| formula | case | theory | remark | common logarithm of the forward reaction rate coefficient (per second, from the adsorbed state) at 250 °C |
|---|---|---|---|---|
| hydroxylated monoclinic ZrO2(-111), with 4.5 bridging OH per nm², carrying the product of O-H* + MoO2Cl2 → O-MoO2Cl* + HCl | reaction MoO2Cl* + H2 → MoHOCl(OH)*, in-plane cell area 1.33 nm², pressure of the gas 10 Pa | transition-state theory on optB88-vdW//r2SCAN+rVV10 | not checked against measurements; the precursor's own reaction is doubtful; with estimated vibrations | -5.3 |